DFT (PBEsol) predicts that KLaZr₂O₆ in P4/mmm (at 2.5 GPa) has a (V − V0)/V0 of -1.446 %.
DFT (PBE) gives RuNbN₂ in P3m1 (at 6 GPa) a (V − V0)/V0 of -2.555 %.